Computed values

Calculations on Cs₃MoF₆ (#225) with r2SCAN+U yield a 5p-projected electron count per Cs site in the occupied bands of 6.0, a cesium 5p band centre (filled states only, valence band top at zero) of -8.00 eV, a 4d-projected electron count per Mo site in the occupied bands of 3.9, a molybdenum 4d band centre (filled states only, valence band top at zero) of -2.36 eV, a 2p-projected electron count per F site in the occupied bands of 5.7 and a fluorine 2p band centre (filled states only, valence band top at zero) of -4.07 eV.

Calculations on Hf2ZrAu4Sn4 (I-42m) with r2SCAN meta-GGA yield a 5s-projected electron count per Sn site in the occupied bands of 1.5, a tin 5s band centre (filled states only, valence band top at zero) of -7.61 eV, a 5p-projected electron count per Sn site in the occupied bands of 3.1 and a tin 5p band centre (filled states only, valence band top at zero) of -2.77 eV.

With r2SCAN meta-GGA, we obtain for Ba₄PdGa₄ (#137) a 5p-projected electron count per Ba site in the occupied bands of 5.9, a barium 5p band centre (filled states only, valence band top at zero) of -14.13 eV, a 4d-projected electron count per Pd site in the occupied bands of 9.4, a palladium 4d band centre (filled states only, valence band top at zero) of -3.16 eV, a 4s-projected electron count per Ga site in the occupied bands of 1.4 and a gallium 4s band centre (filled states only, valence band top at zero) of -5.44 eV.

With r2SCAN meta-GGA, we obtain for Mg₂HfNb₃N₆ (#12) a 5d-projected electron count per Hf site in the occupied bands of 2.3, a barycentre of the filled part of the Hf 5d band referenced to the Fermi energy of -4.76 eV, a 4d-projected electron count per Nb site in the occupied bands of 3.4, a barycentre of the filled part of the Nb 4d band referenced to the Fermi energy of -3.97 eV, a 2p-projected electron count per N site in the occupied bands of 4.3 and a barycentre of the filled part of the N 2p band referenced to the Fermi energy of -4.79 eV.